DFT results

Compound  Space group  Case  Theory  Remark  ΔE_f [eV/atom]  observed
Co2 Ni1  Pnma  -  SOGGA  doubtful: it includes the strain energy of another functional's geometry  0.00  -
Au2 La1 Sn2  P4/nmm  -  PBEsol  -  -0.68  -
Cu1 Pt1 Sc3  P2/c  SL with (m, n) = (2, 2)  r2SCAN+SOC  -  -0.64  -
PdPtSi  P4/mmm  2 + 2 superlattice  PET-OMat-S (machine-learned potential)  -  -0.68  -
3R-tantalum disulphide  R3m  -  HSE06+D3(BJ)  -  -1.28  TaS2 (phase not stated): formation enthalpy = -1.223 eV/atom (298.15 K)
Ca1 Ge1 Ni1 Pd1 Si1  P4/nmm  SL with (m, n) = (1, 1)  optB86b-vdW  doubtful: it includes the strain energy of another functional's geometry  -0.68  -
Al1 Co1 Ni1 Si2  P2/c  SL with (m, n) = (2, 2)  HSE06  doubtful: it includes the strain energy of another functional's geometry  -0.45  -
Zn2HfSnO6  R3  2 + 2 superlattice  HSE06  -  -2.22  -
Eu2 Ge1 Si3 Zn4  Amm2  -  r2SCAN  -  -0.43  -
Co1 S3 V1  P21/m  -  LAK  doubtful: it includes the strain energy of another functional's geometry  -0.75  -
Au1 In3 Pt1  P2/m  SL with (m, n) = (1, 1)  PBEsol  -  -0.31  -
ordered Cr2Al0.5Ga0.5  P4/mmm  SL with (m, n) = (1, 1)  rSCAN  doubtful: it includes the strain energy of another functional's geometry  0.21  -